HSEsol gives AlMn3Cr2 (P4/mmm) a softest optical mode frequency at q = 0 (negative if unstable) of 150.7 cm-1.
PET-OMAD-S (machine-learned potential) predicts that ordered W0.5Mo0.5Si0.5Ge1.5 (Cm) has a softest optical mode frequency at q = 0 (negative if unstable) of 134.5 cm-1.
DFT-PBEsol gives AlMn4C (I422) a softest optical mode frequency at q = 0 (negative if unstable) of 112.2 cm-1.
PET-OMat-S (machine-learned potential) gives ordered Mg0.25Zn0.75ZrRh (I4mm) (-2.4% strain along the [001] axis, no transverse cell relaxation) a softest optical mode frequency at q = 0 (negative if unstable) of 66.21 cm-1.
DFT-r2SCAN gives Lu2AsBi (R-3m) (+2.4% biaxial strain in the (0001) plane, other dimensions held) a softest optical mode frequency at q = 0 (negative if unstable) of 76.35 cm-1.
DFT-r2SCAN predicts that YAgSSe (Cmm2) (+0.75% uniaxial strain along [010]) has a softest optical mode frequency at q = 0 (negative if unstable) of 33.65 cm-1, a mean clamped-ion dielectric constant of 7.458 and a mean long-wavelength refractive index of 2.731.
DFT-PBEsol gives Al2Hg (Fm-3m) a softest optical mode frequency at q = 0 (negative if unstable) of 201.6 cm-1.
PET-OMAD-S (machine-learned potential) predicts that NbTi3 (I4/mmm) (remark: doubtful: it relaxed to a cell whose proportions differ from the given one's by over 8%) has a softest optical mode frequency at q = 0 (negative if unstable) of 98.96 cm-1.